crystal; symmetry; system; functional; remark; E_vac − E_VBM [eV]
MgGaAs (001) surface; C2; 15.0-Å-thick slab; r2SCAN+D3(BJ)-ATM; doubtful: the cell's symmetry or starting geometry may have kept it from a lower structure; 3.36
Hg4ZnSe2Te3 (100) surface; Imm2; 6.6-Å-thick slab; PBEsol+D3; -; 4.98
KNa2P (010) surface; Pmmn; 16.0-Å-thick slab; HSE06; -; 2.88
HfSeTe; Cm; two-dimensional (2D) nanosheet, 1-layer; HSE06+D3(BJ); doubtful: this k-mesh is coarse for a metal; 5.10
AuAlClBr3; -; selenium at the bromine position (site 2 of 3) in a sheet, 1/18 substitution; TASK; doubtful; 7.06
SrGeTeO6 (11-20) surface; P312; 10.2-Å-thick slab; LDA; -; 7.09
RbSbO2 (001) surface; C2/c; 9.3-Å-thick slab; BEEF-vdW; -; 4.55
Ba5Bi2O2 (010) surface; C2/m; 5.5-Å-thick slab; N12; -; 1.76
zirconia (010) surface; C2/m; 16.3-Å-thick slab; LDA; -; 6.82
Rb2NaIrBr6; P-3m1; (10-10) surface, 12.7 Å film; HSE06; -; 5.85
Ga4AlP4Sb (010) surface; Cm; 3.9-Å-thick slab; HISS+SOC; -; 6.15
CdSiSb2; -; (110) slab, ca. 9 Å thick, in the ordered crystal's own setting, outermost Sb sites occupied by Bi; HISS; -; 4.91